When TaWRe (No. 38) is calculated with MS2 (remark: doubtful: it includes the strain energy of another functional's geometry), the ΔEf is -0.13 eV/atom.
We ran PBE on CoAl (P213) and found that its ΔEf is -0.44 eV/atom. Experimentally, CoAl (B2, Pm-3m) has a formation enthalpy of -108.4 kJ/mol.
We ran r²SCAN on Sc5NiN6 (No. 164) (remark: doubtful: it includes the strain energy of another functional's geometry) and found that its ΔEf is -1.73 eV/atom.
We ran SevenNet-0 (machine-learned potential) on ZrTi2MoSi8 (No. 21) and found that its ΔEf is -0.58 eV/atom.
When La2ScBiO6 (Fm-3m) is calculated with r²SCAN, the ΔEf is -2.71 eV/atom.
When a nanosheet of ordered Hf0.5Ti0.5Si0.5Ge0.5Te4 is calculated with revPBE (remark: doubtful: it includes the strain energy of another functional's geometry), the ΔEf is -0.43 eV/atom.
When KNa2CuO2 (No. 107) is calculated with MACE-MPA-0 (machine-learned potential), the ΔEf is -1.22 eV/atom.
We ran PET-OMAD-S (machine-learned potential) on Ba2Ge (No. 62) and found that its ΔEf is -0.52 eV/atom.